Crystal	System	Method	Remark	Mean θ_tilt (tail axis to surface normal) [°]
pristine Cu(110)	ordered monolayer of the amine C6H7N (R-NH2 → RNH2*, R = phenyl), 4.46 molecules per nm², 2 per cell	rev-vdW-DF2	this kind of calculation missed its lab check; such tilts were far too large	33.5
bare rutile TiO2(110)	ordered monolayer of the phosphonic acid C10H6F17O3P (R-PO(OH)2 → RPO3H* + H*, R = 1H,1H,2H,2H-perfluorodecyl, H* on a surface anion), 3.49 molecules per nm², 2 per cell	rev-vdW-DF2	this kind of calculation missed its lab check; sensitive to the slab's thickness; such tilts were far too large	12
bare MgO(100) surface	ordered monolayer of the alcohol C18H38O (R-OH → RO* + H*, R = octadecyl, H* on a surface anion), 3.25 molecules per nm², 2 per cell	rev-vdW-DF2	this kind of calculation missed its lab check; such tilts were far too large; protons moved, so the layer isn't quite the equation's product	56
bare TiN(100) surface	ordered monolayer of the phosphonic acid C6H6F9O3P (R-PO(OH)2 → RPO3H* + ½ H2, R = 1H,1H,2H,2H-perfluorohexyl), 3.74 molecules per nm², 2 per cell	rev-vdW-DF2	this kind of calculation missed its lab check; such tilts were far too large	26.5
bare (001)-oriented monoclinic HfO2 surface	ordered monolayer of the carboxylic acid C8H8O2 (R-COOH → RCOO* + H*, R = benzyl, H* on a surface anion), 2.53 molecules per nm², 2 per cell	rev-vdW-DF2	this kind of calculation missed its lab check; such tilts were far too large; includes a rearrangement of the surface	61.5
bare NiAl(110) surface	ordered monolayer of the sulfonic acid C8H18O3S (R-SO3H → RSO3* + ½ H2, R = octyl), 3.46 molecules per nm², 2 per cell	rev-vdW-DF2	this kind of calculation missed its lab check; such tilts were far too large	48.5
bare GaN(10-10) surface	ordered monolayer of the thiol C11H25NS (R-SH → RS* + H*, R = 11-aminoundecyl, H* on a surface anion), 2.43 molecules per nm², 2 per cell	rev-vdW-DF2	this kind of calculation missed its lab check; such tilts were far too large	65.5
bare Ta(110)	ordered monolayer of the phosphonic acid C11H25O4P (R-PO(OH)2 → RPO3H* + ½ H2, R = 11-hydroxyundecyl), 5.21 molecules per nm², 2 per cell	rev-vdW-DF2	this kind of calculation missed its lab check; such tilts were far too large	16
clean wurtzite ZnO(10-10)	ordered monolayer of the carboxylic acid C19H38O2 (R-COOH → RCOO* + H*, R = octadecyl, H* on a surface anion), 4.47 molecules per nm², 3 per cell	rev-vdW-DF2	this kind of calculation missed its lab check; such tilts were far too large	37.7
bare CoSi2(111), ending in a Si-Co-Si trilayer	ordered monolayer of the amine C8H19N (R-NH2 → RNH2*, R = octyl), 5.47 molecules per nm², 2 per cell	rev-vdW-DF2	this kind of calculation missed its lab check; such tilts were far too large; not every molecule is bonded to the surface	35.5
bare Pt(111)	ordered monolayer of the carboxylic acid C13H26O2 (R-COOH → RCOO* + ½ H2, R = dodecyl), 4.28 molecules per nm², 2 per cell	rev-vdW-DF2	this kind of calculation missed its lab check; such tilts were far too large	43
pristine Au(111)	ordered monolayer of the phosphonic acid C11H25O4P (R-PO(OH)2 → RPO3H* + ½ H2, R = 11-hydroxyundecyl), 3.92 molecules per nm², 2 per cell	rev-vdW-DF2	this kind of calculation missed its lab check; such tilts were far too large; without the herringbone reconstruction	45.5
bare β-Ga2O3(010)	ordered monolayer of the phosphonic acid C10H6F17O3P (R-PO(OH)2 → RPO3H* + H*, R = 1H,1H,2H,2H-perfluorodecyl, H* on a surface anion), 2.91 molecules per nm², 2 per cell	rev-vdW-DF2	this kind of calculation missed its lab check; such tilts were far too large; protons moved, so the layer isn't quite the equation's product; includes a rearrangement of the surface	41.5
Si(111), with one OH on each top Si atom	ordered monolayer of the aminosilane C10H17NSi (O-H* + R-SiMe2(NMe2) → O-SiMe2R* + HNMe2, R = phenyl), 3.13 molecules per nm², 2 per cell	rev-vdW-DF2	this kind of calculation missed its lab check; such tilts were far too large; includes a rearrangement of the surface	35.5
bare hexagonal La2O3(0001)	ordered monolayer of the thiol C6H6S (R-SH → RS* + H*, R = phenyl, H* on a surface anion), 3.74 molecules per nm², 2 per cell	rev-vdW-DF2	this kind of calculation missed its lab check; such tilts were far too large; includes a rearrangement of the surface	25.5